DFT results

At the r²SCAN level, Ge2Sn2SSe3 (Pmm2) shows a lowest zone-centre optic mode frequency (negative when imaginary) of -83.88 cm-1. At the PET-OMat-S (machine-learned potential) level, TiCu2Al (Fm-3m) (uniaxial strain ∥ [110]: +3%) shows a lowest zone-centre optic mode frequency (negative when imaginary) of 129.4 cm-1. According to PBEsol, Lu2NiZn (Fm-3m) has a lowest zone-centre optic mode frequency (negative when imaginary) of 77.80 cm-1 and an electron mean free path λ (300 K) of 6.725 nm. According to HSE06, KNaAsH (P3m1) has a lowest zone-centre optic mode frequency (negative when imaginary) of 59.30 cm-1. According to PBEsol, Zr2CSn (R-3m) has a lowest zone-centre optic mode frequency (negative when imaginary) of 90.03 cm-1, a phonon-limited basal-plane resistivity at 300 K of 20.81 μΩ cm, a c-axis electron-phonon resistivity at 300 K of 53.88 μΩ cm, an e-ph coupling constant of 0.526 and an electron mean free path λ (300 K) of 5.525 nm. At the HSE06 level, TaRhCo (P63/mmc) (-1.5% biaxial strain in the (0001) plane) shows a lowest zone-centre optic mode frequency (negative when imaginary) of 73.40 cm-1. At the r²SCAN level, ZnCdSSe (Cm) shows a lowest zone-centre optic mode frequency (negative when imaginary) of 41.29 cm-1, an ε_∞ (isotropic average) of 5.885 and a polarization-averaged long-wavelength refractive index of 2.426. According to PET-OMAD-S (machine-learned potential), YTaAs (I4/mmm) (+2.25% biaxial strain parallel to (001), zero out-of-plane strain) has a lowest zone-centre optic mode frequency (negative when imaginary) of 106.0 cm-1. At the r²SCAN level, RbNa2SbO4 (I-42m) shows a lowest zone-centre optic mode frequency (negative when imaginary) of 102.0 cm-1, an ε_∞ (isotropic average) of 2.704, a polarization-averaged long-wavelength refractive index of 1.644 and a double refraction (n_e − n_o) of 0.017. At the r²SCAN level, MgNiO2 (I4_1/amd) ((001) plane strained biaxially by +2%) (remark: not the ground state) shows a lowest zone-centre optic mode frequency (negative when imaginary) of 190.1 cm-1. According to r²SCAN, Cd2HgSe3 (Cc) ((001) plane strained biaxially by -0.75%) has a lowest zone-centre optic mode frequency (negative when imaginary) of 23.19 cm-1. At the PBEsol level, C16 Zr2Ni (uniaxial strain ∥ [110]: +1.5%) shows a lowest zone-centre optic mode frequency (negative when imaginary) of 124.5 cm-1.